Computed values

r2SCAN on HSE06 geometries predicts that a substitutional gallium atom complexed with a nickel interstitial defect in silicon (charge 0, spin 1/2, about Cs symmetry, nucleus: Si with 4 Si at 2.36 Å, 5.88 Å from the atom with the most spin, mean of 2 alike) (remark: the isotropic part lacks core polarization) has an isotropic ²⁹Si hyperfine coupling a of -11.5 MHz and an axial ²⁹Si hyperfine coupling b (A∥ = a + 2b) of -2.61 MHz. DD-PBE0 on HSE06 geometries predicts that platinum replacing silicon in beta-silicon carbide (3C polytype, charge +1, spin 1/2, about C1 symmetry, nucleus: Si with 4 C at 1.86 to 1.88 Å, 3.12 Å from the atom with the most spin) (remark: the isotropic part lacks core polarization) has an isotropic ²⁹Si hyperfine coupling a of 10.3 MHz and an axial ²⁹Si hyperfine coupling b (A∥ = a + 2b) of 0.30 MHz.